Simulation summary

compound  symmetry  functional  VRH shear modulus G [GPa]  Hill-averaged Young's modulus [GPa]  C11 [GPa]  C12 [GPa]  C13 [GPa]  C33 [GPa]
lutetium aluminum oxide (Lu3AlO6)  R-3  SevenNet-l3i5 (machine-learned potential)  75.34  196.2  292.0  104.8  120.3  221.1